We ran PBEsol+D3(BJ) on a (010)-oriented surface of Ge3Se4 [C2/m, monoclinic] (5.6 Å thick film) (remark: doubtful: it includes the strain energy of another functional's geometry) and found that its surface formation energy is 0.72 J/m2.